The recoil ejection of N from the surface of self-supported h-BN sheet one atomic layer thick (outermost N held by 3 N-B bonds to the surface, knocked at 25° to the outward normal with a random open azimuth, 20.71 eV recoil, single trajectory, 4.06 nm² slab cell, 0 K) was studied in r2SCAN molecular dynamics, where its maximum force opposing ejection of the N atom equals 8.30 eV/Å, its displacement of N along the outward surface normal at the maximum restoring force equals 1.33 Å, its angle between the flight direction and the surface normal as the N comes clear equals 33 °, its lateral KE of the ejected N as it comes clear equals 0.64 eV, its E_kin of the slab at the instant the ejected N clears the surface equals 3.77 eV and its largest displacement of any substrate atom when the nitrogen atom breaks free of the surface equals 0.82 Å.